First-principles data

Cr1 Cs2 F6 [Fm-3m] was studied in r²SCAN+U, where its energy above the convex hull equals 0.0 meV per atom and its density equals 3.99 g/cc.